{"formula": "amorphous HfO2 film surface with an areal OH density of 6.7/nm²", "case": "tetrakis(dimethylamido)hafnium adsorbed on a full inhibitor layer of p-toluidine (bound by toluidine + OH* → C7H8N* + H2O; 4.2 per nm²), less one molecule per cell,, A = 1.19 nm² per cell", "xc": "rev-vdW-DF2//r2SCAN+rVV10", "remark": "not checked against measurements; one patch of a glass that a learned potential made", "molecular adsorption energy (negative if bound) [eV]": -0.73}